Simulation summary

formula; symmetry; case; method; remark; result
Co; P63/mmc; cleavage through a sheet of Ge on Co sites in the (0001) plane, 4.78 Ge per nm² or 1 per 4 primitive cells of the plane, neutral cell, cut between atomic planes 1.98 Å apart, with Ge on the relaxed surface after cleaving; PBEsol; -; "Bader charge of Ge -0.01 e; shortest Ge-Co distance 2.47 Å; height of Ge above the outermost host atom 0.25 Å; magnetic moment of Ge 0.07 μB"
amorphous TiO2 with 4.1 OH per nm²; -; "reaction C2H3O2* + H2 → AcOH + H* at a full inhibitor layer of acetic acid (bound by AcOH + OH* → C2H3O2* + H2O; 4.1 per nm²), 1.46 nm² cell, gas at 10 Pa"; transition-state theory on HSE06-D3(BJ)//r2SCAN+rVV10; "r2SCAN+rVV10 missed its lab check on layers' densities and losses; one patch of a glass that a learned potential made"; "Arrhenius activation energy of desorption of the gaseous product (250 °C) 1.09 eV; log10 of the rate constant of desorption of the gaseous product in s⁻¹ (250 °C) 7.8"
C; Fd-3m; Cl on C's site, in its lowest form at each charge; HSE06; the spin is unsure; "change in formation energy at a hydrostatic volume change of -1.5% (charge 0) 520 meV; change in formation energy at a hydrostatic volume change of +1.5% (charge 0) -512 meV; change in formation energy at -2% biaxial strain in the (001) plane in the most favourable orientation (charge 0) 1132 meV; change in formation energy at +2% biaxial strain in the (001) plane in the most favourable orientation (charge 0) -1311 meV; change in formation energy at -1% strain under uniaxial stress along [110] in the most favourable orientation (charge 0) 243 meV; change in formation energy at +1% strain under uniaxial stress along [110] in the most favourable orientation (charge 0) -397 meV"
Ge; Fd3̄m; In_Ge at the (111) intrinsic stacking fault, charge state -1; r2SCAN (VASP); not checked against measurements; segregation energy (on the site nearest the fault plane, negative if bound) -0.035 eV
Cu2/H-Si(110), with one H on every top Si atom; -; no reaction with the surface; r2SCAN+rVV10; "this method missed its lab check; rests on an intact structure that is metastable against reacting with the surface"; energy of the heaped or upright form less the flat-lying form 0.36 eV
anti-NiAs-type RhB; -; -; PBEsol; not checked against measurements; "ballistic conductance per area (across the (0001) plane) 0.506 ×10¹⁵ S/m²; ballistic conductance per area (across the (10-10) plane) 0.357 ×10¹⁵ S/m²; ballistic conductance per area (across the (11-20) plane) 0.363 ×10¹⁵ S/m²; ballistic conductance per area (across the (10-11) plane) 0.434 ×10¹⁵ S/m²; ballistic conductance per area (mean over all planes) 0.424 ×10¹⁵ S/m²"
TiAl₃; I4/mmm; point defect La_Al, most favorable crystallographically distinct site, rich conditions limited only by the pure elements or spontaneous vacancies, no other intermetallics or compounds included; RPBE on r2SCAN geometries; not checked against measurements; "solution energy (Ti-rich, La from bulk La) 1.77 eV; solution energy (Al-rich, La from bulk La) 2.29 eV"
CuAl; C2/m; point defect Ti_Cu, Cu site, Wyckoff position 4i, nearest neighbor Al at 2.49 Å, β = 125°; RPBE; not checked against measurements; "formation energy relative to that of Ti's most stable site (extreme Cu-rich limit, where a native defect costs no energy) 0.27 eV; formation energy relative to that of Ti's most stable site (extreme Al-rich limit, where a native defect costs no energy) 0.00 eV; formation energy relative to that of Ti's most stable site (chemical potentials midway between their two extremes) 0.00 eV"
one Mo atom on free-standing monolayer 1H-MoS2 with one S vacancy in the upper face; -; -; HSE06+rVV10 on r2SCAN+rVV10 geometries; the same calculation in r2SCAN+rVV10 missed its lab check; "binding energy (at its deepest site, against the free atom, positive if bound) 3.90 eV; energy relative to the free atom (at the transition state for passing through) -0.26 eV; energy relative to an adatom on the pristine sheet (at its deepest site) -2.69 eV; energy relative to an adatom on the pristine sheet (at the transition state for passing through) 0.95 eV"
amorphous Al₂O₃ film surface with an areal OH density of 7.2/nm²; -; "reaction [C2H3O2]* + MoF6 → F* + [C2H3O2]MoF5* at a full inhibitor layer of acetic acid (bound by AcOH + OH* → C2H3O2* + H2O; 5.4 per nm²), in-plane cell area 1.11 nm²"; r2SCAN+rVV10; "not checked against measurements; one patch of a glass that a learned potential made; other bonds change too; the reference layer relaxed to a lower form; the slab has a lower form"; reaction energy (from the separated reactants to the adsorbed products) 1.15 eV
CaPd5; P6/mmm; averaged over orientations, single crystal with fully diffuse surfaces; RPBE + a Boltzmann size-effect model; "not checked against measurements; its bulk resistivity comes from a calculation that missed its lab check"; "thin-film resistivity at 295 K (5 nm thick) 33.0 μΩ cm; thin-film resistivity at 295 K (10 nm thick) 27.2 μΩ cm; thin-film resistivity at 295 K (20 nm thick) 24.2 μΩ cm; thin-film resistivity at 295 K (50 nm thick) 22.5 μΩ cm"
O₂ interstitial in amorphous In-Ga oxide with a cation ratio of In:Ga = 1:1; -; void-adjacent site, q = 0 geometry: triplet O₂, no metal bond on one O, d(O–In) = 2.44 Å for the other, EF = E_CBM, referenced to gas-phase O₂; HISS; "a learned potential made the glass; not checked against measurements, and a related check on crystals missed; without dispersion; one site in one model"; "formation energy (charge 0) 1.30 eV; formation energy (charge -1) -0.39 eV; formation energy (charge -2) -1.17 eV"